DFT results

1. gas-phase abstraction NbH3Cp2 + O → NbH2Cp2 + OH: ωB97M-V//ωB97X-D3(BJ) (remark: this method missed its lab check on transition metals' reaction enthalpies) enthalpy of reaction at 298 K -180.9 kJ/mol, ΔGr at 1 bar and 100 °C -192.6 kJ/mol, ΔGr at 1 bar and 200 °C -195.7 kJ/mol, ΔGr at 1 bar and 300 °C -198.7 kJ/mol, ΔGr at 1 bar and 400 °C -201.6 kJ/mol